DFT results

r2SCAN-D4//PBE0-D3(BJ) predicts that the gas-phase reaction ZnCl(OH) → Zn(OH) + Cl has a reaction enthalpy for bond cleavage at 298 K of 434.2 kJ/mol. CCSD(T)//PBE0-D3(BJ) gives the gas-phase reaction AlH2(iBu) → AlH2 + iBu (remark: not checked against measurements) a reaction enthalpy for bond cleavage at 298 K of 324.6 kJ/mol. ωB97M(2)//PBE0-D3(BJ) predicts that the gas-phase reaction SnH3(NCO) → SnH3 + NCO (remark: not checked against measurements) has a reaction enthalpy for bond cleavage at 298 K of 385.8 kJ/mol. ωB97M(2)//PBE0-D3(BJ) predicts that the gas-phase reaction AuMe3(PH3) → AuMe3 + PH3 (remark: this method missed its lab check) has a reaction enthalpy for bond cleavage at 298 K of 122.4 kJ/mol.